Computed values

Hf₃MoN₄ (Imm2, No. 44) was studied in r2SCAN, where its density of states within about 0.2 eV of the Fermi level equals 0.344 states/eV per atom. Within optB88-vdW, WMoS₄ (P-6m2, No. 187) (biaxially strained by +2.25% in the (0001) plane, cell otherwise fixed) is found to have a lowest optical phonon at the zone centre (negative if imaginary) of 29.30 cm⁻¹. Within PBE, Ba3ZrPb2O9 (P4/mmm) (remark: doubtful) is found to have a density of states within about 0.4 eV of the Fermi level of 0.047 states/eV per atom. Within PBEsol, HfZrTi₂O₈ (Imm2, No. 44) (biaxially strained by +1.6% in the (001) plane, cell otherwise fixed) (remark: doubtful) is found to have a mean electron mass of 1.31 electron masses. Within PBEsol, Rb₂SeCl₃I₃ (R3m, No. 160) (under an applied pressure of 2 GPa) is found to have a change in volume of -11.70 %. HfTiC₂ (Cmmm, No. 65) was studied in PET-MAD-S 1.6 (machine-learned potential), where its volume equals 12 Å³ per atom. InAlPAs (P3m1, No. 156) was studied in GFN1-xTB (tight binding) (remark: without LO-TO splitting), where its top optical phonon equals 385 cm⁻¹. Within LAK, LuScNiO₄ (I4mm, No. 107) (remark: doubtful: it includes the strain energy of another functional's geometry) is found to have an energy of formation of -2.7 eV per atom. AgLi3Se2 (Cmme) was studied in PET-OMat-S (machine-learned potential), where its energy of formation equals -0.7 eV per atom. Within MACE-MPA-0 (machine-learned potential), GdBiV₂O₈ (I-4m2, No. 119) is found to have a volume of 15 Å³ per atom. HfZr₂SnSe₈ (I-4, No. 82) was studied in PBEsol, where its energy of formation equals -0.9 eV per atom. Within PET-OMAD-S (machine-learned potential), TaNb (R-3m, No. 166) is found to have an energy of formation of 0.3 eV per atom.